{"formula": "a-SiO₂ with a free-OH surface coverage of 1.4 groups/nm²", "case": "etch step (*O)SiF3 + HF(g) + NH3(g) → *OH + NH3(g) + SiF4(g) (HF breaking the last Si-O back bond, with NH3 as the proton's relay; once the site has reacted with 2 HF), four-coordinate Si site, Si-F = 1.56/1.57/1.58 Å and Si-O = 1.59 Å in the initial state, 1.59 Å bond dissociates, 1.45 nm² periodic cell", "xc": "r2SCAN+rVV10", "remark": "one patch of a glass that a learned potential made; one site of one small amorphous model; the saddle covers only a later part of the step; the surface is metastable, as it has a lower form", "change in the cell's outward dipole (at the transition state, from the surface before the step) [e Å]": 0.26}
{"formula": "pristine (001) facet of m-HfO₂", "case": "O atom (bonded to C and Si, and to Hf of the surface) of intact adsorbed Si(OEt)4, θ = 0.95 nm⁻²", "xc": "HSE06 ΔSCF on r2SCAN+rVV10 geometries", "remark": "not checked against measurements; the surface is metastable, as it has a lower form; partly dissociated, with a bond stretched by over 18%; at best metastable, as a reacted form is lower", "core-level O 1s binding-energy shift (relative to O bonded to C and Si in gaseous Si(OEt)4) [eV]": 0.45}